Computed values

We ran r2SCAN+U on CuIrF6 (P-1) and found that its NN Cu–F separation is 1.90 Å and its NN Ir–F separation is 1.92 Å. We ran HSE on HfTeSe4 (C2/m) and found that its computed minimum vertical gap between the valence and conduction bands is 1.02 eV, its computed E_g (with SOC) is 0.86 eV and its computed minimum direct band gap with spin-orbit coupling is 0.86 eV. We ran r²SCAN on tetragonal Cu2 F8 Y1 (I422) and found that its perceptual lightness L* is 33, its CIE 1976 a* coordinate is -4, its b* is 1 and its chroma C* is 4. When monoclinic Cl8 Fe2 Na1 Tl1 (C2/m) is calculated with r2SCAN+U+rVV10, the average Bader volume per Na atom is 9.2 Å^3, the average Bader volume per Tl atom is 33.2 Å^3, the average Bader volume per Fe atom is 11.2 Å^3 and the average Bader volume per Cl atom is 33.0 Å^3. When tetragonal Ga6 Sr1 (P4/mmm) is calculated with r²SCAN, the wavelength at the reflectance minimum is 480 nm and the reflectance at the dip is 58 %. When rhombohedral Ba2 Mg12 Zn5 (R-3m) is calculated with r²SCAN, the reflectance (λ = 450 nm) is 75 %, the reflectance (λ = 550 nm) is 75 %, the reflectance (λ = 633 nm) is 76 % and the reflectance (λ = 650 nm) is 76 %. When triclinic AgSO4 (silver(II) sulfate) (P-1) is calculated with r²SCAN, the elastic stiffness C44 is 35.0 GPa, the elastic stiffness C55 is 25.1 GPa, the elastic stiffness C66 is 18.7 GPa, the elastic stiffness C14 is -16.9 GPa, the elastic stiffness C15 is -2.9 GPa and the elastic stiffness C16 is 10.4 GPa. We ran r²SCAN on Mn2RuSe4 (C2/m) and found that its NN Ru–Se separation is 2.50 Å and its NN Mn–Se separation is 2.55 Å. We ran r2SCAN+rVV10 on BaCa2SnI8 (P2/m) and found that its NN Ca–I separation is 3.13 Å, its NN Sn–I separation is 3.15 Å and its NN Ba–I separation is 3.39 Å. When TaCoAl2 (P4/mmm) is calculated with r²SCAN, the average QTAIM charge of Ta is -0.23 e, the average QTAIM charge of Co is -2.40 e and the average QTAIM charge of Al is 1.32 e. When SrSc4Au5 (P4/mmm) is calculated with r²SCAN, the density of states at the Fermi level is 0.59 per eV per atom. When trigonal Se (selenium) (P3221) is calculated with r2SCAN+rVV10, the K_0 is 17 GPa. As measured, Se (phase not stated) has a bulk modulus of 9.1 GPa (298 K, isothermal). When monoclinic Ca1 O6 Sr2 U1 (P21/c) is calculated with r²SCAN, the elastic stiffness C44 is 59.0 GPa, the elastic stiffness C55 is 50.9 GPa, the elastic stiffness C66 is 47.6 GPa, the elastic stiffness C15 is -2.1 GPa, the elastic stiffness C25 is -5.6 GPa and the elastic stiffness C35 is 9.5 GPa. When hexagonal Au1 Na2 P2 Rb3 (P63/mmc) is calculated with r2SCAN+rVV10, the volume per atom is 31 Å³ per atom. We ran r²SCAN on cubic N1 Zn1 Zr3 (Pm-3m) and found that its plasma energy is 3.55 eV, its Fermi-surface rms average of v_F is 4.38 ×10⁵ m/s and its product of electrical resistivity ρ and carrier mean free path λ is 17.3 ×10⁻¹⁶ Ω m². We ran r²SCAN on Fe5CoSi2 (P-4m2) and found that its logarithmic volume derivative of the magnetic moment is 1.27 and its inverse volume compressibility is 182 GPa. When tetragonal In3 La4 Pd1 (P4/mmm) is calculated with r²SCAN, the density of states at the Fermi level is 0.71 per eV per atom. We ran r2SCAN+rVV10 on hexagonal Bi1 La1 Pd1 (P63mc) and found that its optical dielectric constant (real part, 633 nm) is 16 and its ε_2 at 633 nm is 29. We ran r²SCAN on orthorhombic As1 Sc1 V1 (Pnma) and found that its plasma energy is 2.48 eV, its Fermi-surface rms average of v_F is 2.72 ×10⁵ m/s, its product of electrical resistivity ρ and carrier mean free path λ is 22.5 ×10⁻¹⁶ Ω m², its minimum unscreened plasma frequency is 1.80 eV, its maximum Drude plasma frequency is 3.15 eV and its product of resistivity and electron mean free path along the most favourable axis is 13.3 ×10⁻¹⁶ Ω m². We ran r²SCAN on Nb4VW5 (P4/mmm) and found that its elastic stiffness C11 is 386 GPa, its elastic stiffness C12 is 168 GPa, its elastic stiffness C13 is 176 GPa, its elastic stiffness C33 is 388 GPa, its elastic stiffness C44 is 51.7 GPa and its elastic stiffness C66 is 55.8 GPa. We ran r²SCAN on tetragonal Au4 Mn1 Sc1 (P4/mmm) and found that its Sc 3d contribution to N(E_F) in states per eV per Sc atom is 0.62, its Mn 3d contribution to N(E_F) in states per eV per Mn atom is 0.23 and its Au 5d contribution to N(E_F) in states per eV per Au atom is 0.047. When FrPbAs (R3m) is calculated with r2SCAN+rVV10 shifted to the HSE06 gap, the static refractive index n(0) is 3.36, the high-frequency dielectric constant is 11.3, the index of refraction at 589 nm is 3.70, the static electronic birefringence is 0.335, the birefringence (λ = 589 nm) is 0.797 and the photon energy hν at the 1 per micron onset of direct absorption is 0.93 eV. When rhombohedral Ca1 Mg4 Zn2 (R-3m) is calculated with r²SCAN, the NN Mg–Zn separation is 2.74 Å and the NN Ca–Zn separation is 3.33 Å. When monoclinic Al3 Cr1 O6 (Pc) is calculated with r2SCAN+U, the DOS effective mass m_d* of the conduction band is 8.0 m_e, the N_c at 300 K is 5.6e+20 cm⁻³, the splitting between the lowest CB and the next like-spin CB is 0.20 eV, the hole eff. mass is 6.8 m_e, the hole DOS mass m_dh is 12 m_e and the effective density of states for holes at T = 300 K is 1.1e+21 cm⁻³.